Simulation summary

## Sc2IrO6 in P42/mnm
r2SCAN results
elongation of the equilibrium shape: 1.44
flatness of the equilibrium shape: 1
share of the equilibrium shape on its main form of face: 55 %
mean surface energy of the equilibrium shape: 1.19 J/m²
formation energy of a 5 nm particle: -2.300 eV per atom
sphericity of the equilibrium shape: 0.90

## Zr2BN in Cmcm, No. 63
r2SCAN results
elongation of the equilibrium shape: 1.02
flatness of the equilibrium shape: 1.27
share of the equilibrium shape on its main form of face: 52.8 %
mean surface energy of the equilibrium shape: 1.88 J/m²
formation energy of a 5 nm particle: -1.157 eV per atom
sphericity of the equilibrium shape: 0.86

## Fe8Al3 in R-3m, No. 166
r2SCAN results
elongation of the equilibrium shape: 1
flatness of the equilibrium shape: 1
mean surface energy of the equilibrium shape: 2.20 J/m²
formation energy of a 5 nm particle: 0.035 eV per atom
sphericity of the equilibrium shape: 0.96

## Mg7NiO8 in P4/mmm, No. 123
r2SCAN results
elongation of the equilibrium shape: 1
flatness of the equilibrium shape: 1.036
share of the equilibrium shape on its main form of face: 66 %
mean surface energy of the equilibrium shape: 1.09 J/m²
formation energy of a 5 nm particle: -2.660 eV per atom
sphericity of the equilibrium shape: 0.81

## VRhAs in Pnma, No. 62
r2SCAN results
elongation of the equilibrium shape: 1.03
flatness of the equilibrium shape: 1.09
share of the equilibrium shape on its main form of face: 38 %
mean surface energy of the equilibrium shape: 1.601 J/m²
formation energy of a 5 nm particle: -0.431 eV per atom
sphericity of the equilibrium shape: 0.94

## Cd2Pb2As3N in C2, No. 5
r2SCAN+rVV10 results
remark: with most of the surface rearranged
elongation of the equilibrium shape: 1.04
flatness of the equilibrium shape: 1.169
share of the equilibrium shape on its main form of face: 22 %
mean surface energy of the equilibrium shape: 0.49 J/m²
formation energy of a 5 nm particle: 0.257 eV per atom
sphericity of the equilibrium shape: 0.94

## Ti4AlSi7 in I-4m2, No. 119
r2SCAN results
elongation of the equilibrium shape: 1
flatness of the equilibrium shape: 1.034
share of the equilibrium shape on its main form of face: 32 %
mean surface energy of the equilibrium shape: 1.80 J/m²
formation energy of a 5 nm particle: -0.356 eV per atom
sphericity of the equilibrium shape: 0.96

## Ba5Zn2 in C2/c
r2SCAN+rVV10 results
elongation of the equilibrium shape: 1.01
flatness of the equilibrium shape: 1.02
share of the equilibrium shape on its main form of face: 14 %
mean surface energy of the equilibrium shape: 0.46 J/m²
formation energy of a 5 nm particle: 0.086 eV per atom
sphericity of the equilibrium shape: 0.96

## Hf3Si in P42/n
r2SCAN results
elongation of the equilibrium shape: 1
flatness of the equilibrium shape: 1.01
share of the equilibrium shape on its main form of face: 21 %
mean surface energy of the equilibrium shape: 2.131 J/m²
formation energy of a 5 nm particle: -0.228 eV per atom
sphericity of the equilibrium shape: 0.97

## PtTe in P42/m, No. 84
r2SCAN+rVV10 results
elongation of the equilibrium shape: 1.02
flatness of the equilibrium shape: 1
share of the equilibrium shape on its main form of face: 22 %
mean surface energy of the equilibrium shape: 0.97 J/m²
formation energy of a 5 nm particle: -0.125 eV per atom
sphericity of the equilibrium shape: 0.97

## CdSnSbAs in Cc, No. 9
r2SCAN+rVV10 results
elongation of the equilibrium shape: 1.02
flatness of the equilibrium shape: 1.083
share of the equilibrium shape on its main form of face: 31 %
mean surface energy of the equilibrium shape: 0.61 J/m²
formation energy of a 5 nm particle: 0.041 eV per atom
sphericity of the equilibrium shape: 0.95

## Nb2N3 in Pnma, No. 62
r2SCAN results
elongation of the equilibrium shape: 1.01
sphericity of the equilibrium shape: 0.92